Calculated properties

HSE06@PBE predicts that monoclinic gold lead sulfide (Au2PbS3) (Cc) has a calculated band gap of 0.8 eV. PBEsol gives HT-LiCoO2 (ε = +4.5% along [0001], all other strain components zero) a calculated band gap of 0.9 eV. PBE gives CsC8 (Fddd) a calculated band gap of 0.0 eV. As measured, CsC8 (phase not stated) has a band gap of 0 eV (a metal, no gap). RPBE+D3 predicts that a freestanding sheet of Al1 B1 P2 has a calculated band gap of 1.7 eV.